Simulation summary

Formula & Symmetry & System & Functional & Remark & Result \\
\hline
PbFCl-type strontium fluorochloride & - & Y incorporated on the Sr sublattice & r2SCAN with HSE06 band edges & further charges may be stable & number of unpaired electrons per defect of charge +1 0.00; number of unpaired electrons per defect of charge 0 1 \\
quartz-type BAsO4 & P3121 & Be on B's site & r2SCAN with HSE06 band edges & further charges may be stable & number of unpaired electrons per defect of charge 0 1; number of unpaired electrons per defect of charge -1 0.00 \\